First-principles data

Formula & System & Method & Remark & Quadrupole coupling C_Q of ¹⁷O [MHz] \\
\hline
a-InGaZnO$_{4}$ at a low density of 5.24 g/cm³ & O atom (bonded to 2 In, 1 Ga and 1 Zn; 3.90 Å from the defect) at an O vacancy holding one H (charge -1; as H on metal; the missing O was bonded to 1 In, 1 Ga and 1 Zn; nearest metals Zn at 1.5 Å, Ga at 1.9 Å, In at 2.2 Å, Zn at 2.7 Å and In at 3.1 Å) & HSE06 on r2SCAN geometries & such values missed their lab check; a learned potential made the glass; metals trap two of the electrons, and in HSE06 such forms are almost never as stable as charge +1 & 1.93 \\